DFT results

crystal & symmetry & experimental value & theory & result \\
\hline
triclinic BaGa2S6Si & P1 & - & ensemble Monte Carlo (on r2SCAN's valleys corrected by HSE06) & (v_peak − vd(2E_peak))/v_peak for electrons 21 %; electron peak velocity v_peak 1.06 10⁷ cm/s; applied field needed to bring electrons to 90% of their highest drift velocity 140 kV/cm; Monte Carlo electron mobility along the field 87 cm2/V·s; field Ep at the maximum of the electron velocity-field characteristic 200 kV/cm; average energy per electron in an electric field of 100 kV/cm 0.067 eV \\
monoclinic AlNbO4 & C2/m & - & an optimally tuned hybrid with spin-orbit coupling & theoretical band gap Eg 6.1 eV \\
orthorhombic As3KPd5 & Cmcm & - & DFT (r2SCAN) & electrical resistivity at 300 K 79 uOhm cm \\
orthorhombic Al5NpRu6 & Cmmm & - & Meep, on r2SCAN & dense-line contrast of the mask 97.1 %; mask's best-focus shift between two pitches 5.9 nm \\
monoclinic Cu3O4Ti & P2/m & Cu3O4Ti (phase not stated): optical gap = 2.15 eV (powder, Tauc plot with exponent 1/2, UV-Vis DRS Tauc plot) & r2SCAN+U & theoretical band gap Eg 1.4 eV \\
tetragonal HgSnTe4Tl2 & I-42m & - & r2SCAN with the gap of HSE06, with independent particles & maximum principal long-wavelength index of refraction 3.67; effective single-oscillator energy 3.0 eV \\
Ta2V3Si & P63/mmc & - & isotropic Eliashberg theory in r2SCAN & Tc obtained from the isotropic Eliashberg equations with the r²SCAN functional 8.1 K \\
Ga2Al4O9 & P-3c1 & - & r2SCANh & static k value 11 \\